Rh replacing Al (RhAl) in ordered In0.25Al0.75As in P-43m (ordered alloy) was studied in r2SCAN meta-GGA, where its Bader charge of the Rh atom in charge state +2 equals -0.02 e and its Bader charge of the Rh atom in charge state -2 equals -0.11 e.